Simulation summary

[r2SCAN on HSE06 geometries] 4H-SiC, P–Sc defect pair (PSi–ScSi), 4H polytype, charge +1, spin 1/2, on the quasi-cubic site of Si and the quasi-cubic site of Si, about C1 symmetry, nucleus: P with 4 C at 1.75 to 1.83 Å, part of the defect, 5.14 Å from the atom with the most spin: spin density integrated over the atom's Voronoi cell = 0.000 electrons